Computed values

optB88-vdW//r2SCAN+rVV10 gives the reaction aniline → C6H6N* + H* (by C-H scission) on NiAl(110) (clean surface) (0.92 nm² cell) (remark: r2SCAN+rVV10 missed its lab check on barriers) a transition-state energy relative to the adsorbed state of 1.37 eV and a ΔE‡ relative to the separated reactants of 0.30 eV. r2SCAN+rVV10 gives B2H6 adsorbed on Ir(111)-(2×2)-O with 0.25 ML O in fcc hollows (coverage 0.98 per nm², intact) (remark: at best metastable, as a reacted form is lower in r2SCAN+rVV10) a deformation energy of the substrate of 0.00 eV, a deformation energy of the adsorbate of 0.00 eV, an interaction energy of the strained adsorbate and surface in the distortion/interaction analysis of -0.35 eV and a nonlocal dispersion contribution to the adsorption energy of -0.26 eV. r²SCAN gives an O atom (bonded to 2 In and 1 Ga; 3.59 Å from the defect) at interstitial H (charge +1; as a hydroxyl; nearest metals In at 2.5 Å, Zn at 2.5 Å, Zn at 2.5 Å, Ga at 2.7 Å and Ga at 3.0 Å) in a-In–Ga–Zn–O with cation ratio In:Ga:Zn = 3:1:2 (remark: such values missed their lab check; a learned potential made the glass) an electric quadrupole coupling constant C_Q of the O-17 nucleus of 5.87 MHz and a quadrupolar asymmetry parameter η_Q of 0.87. HSE06 on r2SCAN+rVV10 geometries predicts that Sc- and Ta-codoped o-HfO2 (Pca2₁), Sc at 6.25% and Ta at 6.25% of the cation sublattice (stress-free, one quasi-random Hf28Sc2Ta2O64 cell) (remark: not checked against measurements) has a computed band gap (counting any defect levels) of 5.40 eV. HSE06 ΔSCF on r2SCAN geometries predicts that an In atom (with a share of the trapped electrons; neighbours O at 2.18, 2.24 and 2.40 Å; nearest metal Ga at 2.77 Å; 2.56 Å from the defect) at an O vacancy holding one H (charge -1; as H on metal; the missing O was bonded to 1 In, 1 Ga and 1 Zn; nearest metals Ga at 1.8 Å, Zn at 2.1 Å, In at 2.6 Å, Zn at 2.7 Å and Zn at 3.3 Å) in amorphous InGaZnO4 (remark: not checked against measurements; a learned potential made the glass; it may ionize in a larger cell; metals trap two of the electrons, and in HSE06 such forms are almost never as stable as charge +1; includes a lasting rearrangement of the glass; without the cell's charged background, about 0.2 eV higher per unit of positive charge) has a XPS chemical shift ΔE_b of the In 3d level relative to its mean in the defect-free film of -0.32 eV. CCSD(T)//ωB97X-D3(BJ) gives the gas-phase dissociative ionization e⁻ + GaMe2(OH2) → GaMe(OH2)⁺ + CH3 + 2 e⁻ (remark: not checked against measurements) a 0 K thermochemical threshold energy of 8.51 eV. ωB97M-V without VV10//ωB97X-D3(BJ) predicts that gaseous IrCl3Br (name: bromotrichloroiridium) (remark: not checked against measurements; a ground state's spin is unsure) has an electronic contribution to the mean static polarizability of 18.0 Å³. transition-state theory on optB88-vdW//r2SCAN+rVV10 gives tetrakis(ethylmethylamido)hafnium adsorbed on a full inhibitor layer of bis(dimethylamino)dimethylsilane (bound by SiMe2(NMe2)2 → SiC6H17N2* + ½ H2; 1.9 per nm²) on clean Ru(0001) surface (1.57 nm² cell) (remark: not checked against measurements; with estimated vibrations) a log10 k_des (k_des in s⁻¹) for desorption of the intact molecule at 150 °C of 9.2, a log10 k_des (k_des in s⁻¹) for desorption of the intact molecule at 250 °C of 11.4 and a log10 k_des (k_des in s⁻¹) for desorption of the intact molecule at 350 °C of 12.8. ωB97M-V//PBE0-D3(BJ) predicts that the gas-phase reaction B(OEt)3 + NH3 → B(NH2)(OEt)2 + EtOH (remark: not checked against measurements) has a molar enthalpy of reaction, Δ_rH_m, at 298 K of 37.8 kJ/mol, a ΔG (298 K, 1 bar) of 26 kJ/mol, a ΔG (500 K, 1 bar) of 16 kJ/mol and a ΔG (700 K, 1 bar) of 6 kJ/mol. GGA-PBEsol gives MnP-type IrSi (r2SCAN structure, axes b < a < c) (remark: the lattice has imaginary phonons at 295 K in one or more functionals) a (ρ₀λ)_a, constant mean free path of 60.1 ×10⁻¹⁶ Ω m², a product of bulk resistivity and electron mean free path for current along b, with constant mean free path of 8.11 ×10⁻¹⁶ Ω m², a resistivity–mean free path product for transport along c, constant-λ approximation of 24.2 ×10⁻¹⁶ Ω m² and a ρλ product (constant mean free path, from the direction-averaged conductivity) of 16.6 ×10⁻¹⁶ Ω m². ωB97M-V//ωB97X-D3(BJ) predicts that the gas-phase dissociative electron attachment e⁻ + BH2(SMe) → BH(SMe)⁻ + H (remark: not checked against measurements) has a 0 K thermochemical threshold energy of 3.74 eV. r²SCAN gives the jump of one matrix lutetium atom into an adjacent vacant lutetium site in LuSi (Cmcm, #63) (3.58 Å jump with fractional vector -0.5, 0.22, -0.5) (remark: not checked against measurements) an energy barrier E_b of 2.29 eV. transition-state theory on r2SCAN+rVV10 gives the reaction Mo(CO)6 → Mo(CO)5* + CO at a full inhibitor layer of HCOOH (bound by HCOOH + OH* → CHO2* + H2O; 4.5 per nm²), less one molecule per cell, on amorphous Al2O3 surface bearing 7.2 OH groups per nm² (1.11 nm² cell, gas at 10 Pa) (remark: not checked against measurements; one patch of a glass that a learned potential made; the slab has a lower form; with estimated vibrations) a log10(ν / s⁻¹) of the reaction out of the adsorbed state at 250 °C of 12.8 and a common logarithm of the forward reaction rate coefficient (per second, from the adsorbed state) at 250 °C of -1.4. r²SCAN gives a substitutional C dopant complexed with the N interstitial in Si (charge +1, Cs symmetry, local vibrational mode: the highest of 5, mainly a stretch of Si-N) a wave number within the harmonic approximation of 894 cm^-1, a vibrational wavenumber in the harmonic approximation using a cell with 64 sites and a single k point of 889 cm^-1, a ν̃_harm (¹⁴N → ¹⁵N at the defect's N) of 873 cm^-1 and a harmonic LVM frequency ω with one ³⁰Si instead of ²⁸Si at a distance of 1.69 Å from the defect N atom of 885 cm^-1. HISS gives O vacancy in the vicinity of the a-InGaZnO4/a-SiO2 interface (5.9 Å into the amorphous SiO2 from interface 2, total charge +1, reaction: Si-H-Si → Si-Si + H on a nearby anion) (remark: one path at one site in one model; not checked against measurements) an energy barrier from the initial state to the transition state of 2.45 eV, a barrier height for the reverse reaction of 2.04 eV and a reaction energy of 0.41 eV. LAK + Landauer transport gives rhodium in place of aluminum at an asymmetric 52.2° Σ75 (3 -4 0)/(2 -11 10) grain boundary in RhAl with the CsCl structure (lowest arrangement found, 6.01 antisite atoms per nm²) (remark: the same calculation in r2SCAN missed its lab check on pure metals' clean boundaries; includes any change in the boundary's own structure; a lower structure may exist) an impurity-induced excess boundary resistance (resistance × area) of -1.23 fΩ m². ωB97M-V//ωB97X-D3(BJ) predicts that the gas-phase dissociative electron attachment e⁻ + GaMe(NiPr2) → Ga(NiPr2) + CH3⁻ (remark: not checked against measurements) has a 0 K thermochemical threshold energy of 0.95 eV. r2SCAN+rVV10 with PBEsol's Born charges and ε∞ predicts that (Al, Ta) co-doped rutile TiO2 with 1 Al and 1 Ta on Ti sites in 8 formula units (lowest arrangement found, (110) film at 0% biaxial strain, space group Cm, the ideal rutile cell's axes a ≤ b, single domain at 0 K and fixed strain) (remark: this method missed its lab check; for one orientation of the dopants; seems to include a switch that may be irreversible; the cell is polar, so this may be a frozen ferroelectric's response; undoped rutile TiO2 comes out much too soft) has an effective out-of-plane k value over ±1 MV/cm of 203, an out-of-plane polarization change ΔP_⊥ under a field of 1 MV/cm applied in the stiffer sense of 12.86 μC cm⁻² and an electrostatic energy density stored at 1 MV/cm in the dielectrically stiffer direction along the film normal of 6.47 J/cm³. r2SCAN+rVV10 gives hydroxylated h-La2O3(0001) (rearranged, surface OH) after OH → Cl substitution at 10.0 nm⁻² (1.20 nm² cell) (remark: a rebuilt layer, which a real surface needn't reach; from a provisional projection) an average Cl-La ICOHP for added Cl bonded to 3 La (at least one of them more than 0.6 Å above the Cl) of -1.96 eV and a mean ICOBI bond order of Cl–La bonds for an added Cl atom bound to 3 La with at least one of them over 0.6 Å higher than itself of 0.29. r2SCAN+rVV10 predicts that atomic S adsorbed on bare anatase TiO2(101) (coverage 0.86 per nm²) has a shortest S(adsorbate)-Ti(surface) bond length of 2.33 Å and a shortest S(adsorbate)-O(surface) bond length of 1.66 Å. r2SCAN+rVV10 gives pseudomorphic Zn/Rh(111) (1 monolayer) (remark: the slab's magnetism may be an artefact) a workfunction of 4.62 eV, a minimum interatomic distance between the first monolayer and substrate Rh of 2.62 Å, an average Bader charge of the first-layer atoms of 0.17 e and a magnitude of the Hirshfeld spin population N↑ − N↓ per atom in the top layer of 0.00 μB. PBE0-D3(BJ) on r2SCAN+rVV10 geometries gives the reaction P=O + NH3 → P(NH2)-OH of one molecule with one P=O bond in phosphosilicate glass with one P to eight Si (modelled as Si32P4O74) (at one 1.45 Å bond picked as typical, with the attacked P bonded to 4 O, and the double bond's O to 1 P) (remark: not checked against measurements; the glass is a bond-switching model) an energy of the unreacted molecule adjacent to the bond vs. the isolated molecule and guest-free glass of -0.41 eV. ωB97M-V//ωB97X-D3(BJ) gives the gas-phase dissociation WCpH2⁻ → WH2⁻ + Cp (remark: not checked against measurements) a dissociation energy at 0 K of 4.41 eV. PBEsol + defect scattering theory gives Cu substituting for Al in Ru2Al3 (I4/mmm, #139) (the 4e Al site) (remark: not checked against measurements) a Δρ_0,avg/c in the dilute limit of 16.3 μΩ cm per at.%.